Calculated properties

Crystal & Case & Functional & Remark & Lower principal epitaxial strain of the electrode on the film (tensile positive) [%] & Maximum in-plane principal strain applied to the electrode to match the film (positive for tension) [%] \\
\hline
zero-bias junction of w-Ga$_{0.67}$Sc$_{0.33}$N(0001) with Zr-terminated ZrN(111) on both sides & single-domain film of 8 cation layers, zigzag-chain ordering of the minority cation, NaCl-type ZrN coherently strained to the film & r2SCAN+rVV10 & not checked against measurements & 2.1 & 2.1 \\
short-circuited capacitor of tetragonal P4mm PbZr$_{0.5}$Ti$_{0.5}$O$_3$(001) with TiN(001) electrodes & 16 cation planes thick, ending in (Zr,Ti)O2 below and PbO above, ordered alloy, rock-salt TiN strained to fit the film, abrupt single-domain model & r2SCAN+rVV10 & not checked against measurements & -5.5 & -5.5 \\
zero-bias junction of w-ZnO(0001) with Zr-terminated ZrN(111) on both sides & 8-cation-layer monodomain film, rock-salt ZrN electrodes strained to match it & r2SCAN+rVV10 & not checked against measurements & -0.3 & -0.3 \\
short-circuited capacitor of tetragonal P4mm KNbO$_3$(001) with TiN(001) electrodes & 17 cation planes thick, ending in KO, rock-salt TiN strained to fit the film, started as one domain & r2SCAN+rVV10 & not checked against measurements & -6.0 & -6.0 \\